Calculated properties

At the r²SCAN level, ZnNi2TiSr in Amm2 (biaxial ε∥ = -2%, (001) plane) shows an electronic density of states near the Fermi level (within about 0.2 eV) of 0.714 states/eV per atom, a strain energy of 3.316 meV per atom and an average in-plane normal stress (+ tensile, − compressive) of -1.357 GPa.

According to LDA, B2 AlRh in Pm-3m (under 2.5 GPa) has an electronic density of states near the Fermi level (within about 0.2 eV) of 0.253 states/eV per atom and a ⟨vF⟩ of 5.936 10⁵ m/s.

According to GGA-PBE, NbVO4 in Cmmm has an electronic density of states near the Fermi level (within about 0.2 eV) of 0.514 states/eV per atom, a spin polarization near the Fermi level of 82.00 % and a highest spin moment of any atom of 1.795 Bohr magnetons.

At the PBE+D3(BJ) level, MoNbS2Se2 in P-6m2 shows an electronic density of states near the Fermi level (within about 0.2 eV) of 0.497 states/eV per atom.